RaN2 (010) surface (C2/c), film thickness 8.9 Å
functional: DFT (r2SCAN)
average nearest-neighbour interatomic distance: 1.734 Å
height difference between the highest and lowest nuclei in the film: 7.541 Å
minimum interatomic distance: 1.199 Å

CsRbTlBi, film with its surfaces parallel to the (010) planes, thickness ≈ 9 Å, indices referred to the ordered cell, Na substituted for the outermost Rb
functional: DFT (PBEsol)
average nearest-neighbour interatomic distance: 3.290 Å
thickness between the outermost atoms: 8.520 Å
nearest-neighbour distance from a substitution site to the rest of the slab: 3.034 Å

Co8Si (I4/mmm), (110) surface, 5.2 Å film
functional: DFT (r2SCAN)
average nearest-neighbour interatomic distance: 2.433 Å
height difference between the highest and lowest nuclei in the film: 3.430 Å
minimum interatomic distance: 2.423 Å

Ti2WB2, (100) film, about 9 Å thick (on the ordered crystal's own axes), with Zr for the outermost Ti
functional: DFT (PBEsol)
average nearest-neighbour interatomic distance: 2.097 Å
thickness between the outermost atoms: 8.297 Å
nearest-neighbour distance from a substitution site to the rest of the slab: 2.371 Å

CoPd2Al3 (110) surface (P4/mmm), film thickness 8.2 Å
functional: DFT (PBEsol)
average nearest-neighbour interatomic distance: 2.495 Å
height difference between the highest and lowest nuclei in the film: 6.297 Å
minimum interatomic distance: 2.358 Å

Y3Pd2Al (101) surface (P4/mmm), film thickness 9.9 Å
functional: DFT (r2SCAN)
average nearest-neighbour interatomic distance: 2.923 Å
height difference between the highest and lowest nuclei in the film: 8.659 Å
minimum interatomic distance: 2.844 Å

orthorhombic AgAlO2 (100) surface, film thickness 8.0 Å
functional: hybrid DFT (HSE06)
average nearest-neighbour interatomic distance: 1.836 Å
height difference between the highest and lowest nuclei in the film: 6.802 Å
minimum interatomic distance: 1.684 Å

Y5PdTe4 (100) surface (I4/m), film thickness 9.5 Å
functional: DFT (r2SCAN)
average nearest-neighbour interatomic distance: 2.886 Å
height difference between the highest and lowest nuclei in the film: 9.151 Å
minimum interatomic distance: 2.735 Å

Ta3WMo2 (101) surface (P4/mmm), film thickness 9.1 Å
functional: DFT (r2SCAN)
average nearest-neighbour interatomic distance: 2.690 Å
height difference between the highest and lowest nuclei in the film: 7.771 Å
minimum interatomic distance: 2.646 Å

BaIn4Sb2 (C2/m), (010) surface, 12.7 Å film
functional: DFT (PBEsol)
average nearest-neighbour interatomic distance: 2.990 Å
height difference between the highest and lowest nuclei in the film: 10.92 Å
minimum interatomic distance: 2.829 Å

CeSbTe, film with its surfaces parallel to the (001) planes, ≈9 Å thick, Te → Se substitution at the outermost Te sites
functional: DFT (PBEsol)
average nearest-neighbour interatomic distance: 3.102 Å
thickness between the outermost atoms: 6.325 Å
nearest-neighbour distance from a substitution site to the rest of the slab: 3.127 Å

wolframite-type ScTaO4 (110) surface, film thickness 3.7 Å
functional: hybrid DFT (HSE06)
average nearest-neighbour interatomic distance: 1.937 Å
height difference between the highest and lowest nuclei in the film: 2.289 Å
minimum interatomic distance: 1.891 Å

BaMn3As3 (0001) surface (P63/m), film thickness 4.1 Å
functional: DFT (PBEsol)
average nearest-neighbour interatomic distance: 2.425 Å
height difference between the highest and lowest nuclei in the film: 2.239 Å
minimum interatomic distance: 2.271 Å

ordered Sr1.5Ca0.5Zn, film with its surfaces parallel to the (110) planes, ≈8 Å thick, Ca → Y substitution at the outermost Ca sites
functional: DFT (PBEsol)
average nearest-neighbour interatomic distance: 3.132 Å
thickness between the outermost atoms: 5.828 Å
nearest-neighbour distance from a substitution site to the rest of the slab: 2.859 Å

ordered CdS0.2Se0.8 (100) surface (Immm), film thickness 5.9 Å
functional: DFT (r2SCAN)
average nearest-neighbour interatomic distance: 2.750 Å
height difference between the highest and lowest nuclei in the film: 4.011 Å
minimum interatomic distance: 2.646 Å

PdTl2 (101) surface (I4/mcm), film thickness 10.9 Å
functional: DFT (r2SCAN)
average nearest-neighbour interatomic distance: 2.819 Å
height difference between the highest and lowest nuclei in the film: 9.782 Å
minimum interatomic distance: 2.735 Å

NbGeAs (100) surface (P4/nmm), film thickness 5.3 Å
functional: DFT (r2SCAN)
average nearest-neighbour interatomic distance: 2.634 Å
height difference between the highest and lowest nuclei in the film: 3.795 Å
minimum interatomic distance: 2.614 Å

MnCoPtAl (F-43m), (110) surface, 8.4 Å film
functional: DFT (r2SCAN)
average nearest-neighbour interatomic distance: 2.541 Å
height difference between the highest and lowest nuclei in the film: 6.561 Å
minimum interatomic distance: 2.486 Å

Nb3AsP2 (Fdd2), (010) surface, 10.7 Å film
functional: DFT (r2SCAN)
average nearest-neighbour interatomic distance: 2.498 Å
height difference between the highest and lowest nuclei in the film: 9.609 Å
minimum interatomic distance: 2.378 Å

NiAl6 (10-11) surface (R-3), film thickness 13.8 Å
functional: DFT (r2SCAN)
average nearest-neighbour interatomic distance: 2.601 Å
height difference between the highest and lowest nuclei in the film: 12.76 Å
minimum interatomic distance: 2.554 Å

LiRuO3 (001) surface (Pnma), film thickness 7.5 Å
functional: DFT (r2SCAN)
average nearest-neighbour interatomic distance: 1.827 Å
height difference between the highest and lowest nuclei in the film: 7.802 Å
minimum interatomic distance: 1.676 Å

Ag2CdSiS4 (100) surface (I-42m), film thickness 5.5 Å
functional: DFT (r2SCAN)
average nearest-neighbour interatomic distance: 2.240 Å
height difference between the highest and lowest nuclei in the film: 5.993 Å
minimum interatomic distance: 2.117 Å

Nb2MoCo (110) surface (Fm-3m), film thickness 4.4 Å
functional: DFT (PBEsol)
average nearest-neighbour interatomic distance: 2.491 Å
height difference between the highest and lowest nuclei in the film: 2.089 Å
minimum interatomic distance: 2.468 Å

AuAl (010) surface (Pnma), film thickness 3.5 Å
functional: DFT (r2SCAN)
average nearest-neighbour interatomic distance: 2.469 Å
height difference between the highest and lowest nuclei in the film: 1.413 Å
minimum interatomic distance: 2.469 Å